Simulation summary

| compound | space group | theory | volume [Å³ per atom] |
|---|---|---|---|
| InNiMg | Fddd, No. 70 | r2SCAN meta-GGA | 17 |